Computed values

Task: estimate the DFT (r2SCAN) result for Cs5AmO6 (C2/m).
Answer: absolute value of the spin moment μS at the Am site (SOC included) 0.23 Bohr magnetons and total spin magnetic moment with spin-orbit coupling 0.38 μB per formula unit